With ωB97M-V//r2SCAN+rVV10, we obtain for the reaction O-[C2H6ClSi]* + Ru(EtCp)2 → O-Ru(EtCp)* + [C2H6ClSi]EtCp (Ru(EtCp)2 = bis(ethylcyclopentadienyl)ruthenium) at a full inhibitor layer of dichlorodimethylsilane (bound by SiMe2Cl2 + H* → SiC2H6Cl* + HCl; 2.8 per nm²), less one molecule per cell, on amorphous SiO2 with 4.1 OH per nm² (1.45 nm² cell) (remark: not checked against measurements; from a constrained structure, not a true saddle; one patch of a glass that a learned potential made; the slab has a lower form) a transition-state level, with the zero of energy at the separated reactants of 2.01 eV and a barrier height measured from the adsorbed state of 3.00 eV.
With r2SCAN+rVV10, we obtain for the reaction Ru(tmm)(CO)3 → Ru(tmm)(CO)2* + CO (Ru(tmm)(CO)3 = tricarbonyl(trimethylenemethane)ruthenium) at a full inhibitor layer of trichloro(propyl)silane (bound by Si(nPr)Cl3 + H* → SiC3H7Cl2* + HCl; 2.6 per nm²) on amorphous Si3N4 film surface with NH2 and NH site densities of 4.3 and 4.3 nm⁻², respectively (1.16 nm² cell) (remark: not checked against measurements; a higher saddle may lie on the way; from a constrained structure, not a true saddle; its edge-sharing tetrahedra may be unusually reactive; one patch of a glass that a learned potential made; the slab has a lower form) a transition-state level, with the zero of energy at the separated reactants of 1.92 eV, a barrier height measured from the adsorbed state of 2.54 eV and a ΔE_TS, inhibited minus uninhibited surface, each at its best site of 1.00 eV.
Calculations on the reaction MoCl5 → MoCl4* + Cl* at a full inhibitor layer of isopropanol (bound by iPrOH → C3H7O* + ½ H2; 4.0 per nm²), less one molecule per cell, on clean (110) facet of W (1.48 nm² cell) with r2SCAN+rVV10 (remark: not checked against measurements; from a constrained structure, not a true saddle; the inhibitors move aside, over an unknown barrier) yield a transition-state level, with the zero of energy at the separated reactants of -5.75 eV and a ΔE_TS, inhibited minus uninhibited surface, each at its best site of 1.00 eV.
With r2SCAN+rVV10, we obtain for the reaction O-H* + WCl5 → O-WCl4* + HCl at a full inhibitor layer of (dimethylamino)trimethylsilane (bound by SiMe3(NMe2) + H* → SiC3H9* + C2H7N; 2.7 per nm²) on OH-terminated amorphous Al2O3 (7.2 OH nm⁻²) (1.11 nm² cell) (remark: not checked against measurements; from a constrained structure, not a true saddle; one patch of a glass that a learned potential made; the slab has a lower form) a transition-state level, with the zero of energy at the separated reactants of 0.71 eV, a barrier height measured from the adsorbed state of 1.39 eV and a ΔE_TS, inhibited minus uninhibited surface, each at its best site of 2.12 eV.
With r2SCAN+rVV10, we obtain for the reaction Ru(C6H6)(chd) → C12H13Ru* + H* (by C-H scission; Ru(C6H6)(chd) = (benzene)(1,3-cyclohexadiene)ruthenium) at a full inhibitor layer of acetylacetone (enol) (bound by Hacac → C5H7O2* + ½ H2; 2.5 per nm²), less one molecule per cell, on clean (0001) facet of Ru (1.57 nm² cell) (remark: not checked against measurements; a spectator ligand has slipped on or left its metal) a transition-state level, with the zero of energy at the separated reactants of 0.09 eV, a barrier height measured from the adsorbed state of 1.08 eV, a ΔE_TS, inhibited minus uninhibited surface, each at its best site of 3.22 eV and a ΔE, separated reactants → adsorbed products of -0.53 eV.
Calculations on the reaction O-H* + MoOF4 → O-MoF4(OH)* on OH-terminated amorphous HfO2 (6.7 OH nm⁻²) (1.19 nm² cell) with rev-vdW-DF2//r2SCAN+rVV10 (remark: r2SCAN+rVV10 missed its lab check on barriers; a higher saddle may lie on the way; one patch of a glass that a learned potential made; other bonds change too; the saddle may be that of another motion) yield a transition-state level, with the zero of energy at the separated reactants of -0.70 eV.